{"formula": "ScAlRu2", "sg": "Fm-3m, no. 225", "xc": "PET-OMAD-S (machine-learned potential)", "vt (polycrystal) [km/s]": 2.935, "Debye temperature (elastic) [K]": 401.3}
{"formula": "K2AcLaSe4", "sg": "P2/m", "xc": "PBEsol", "vt (polycrystal) [km/s]": 2.004, "Debye temperature (elastic) [K]": 207.8}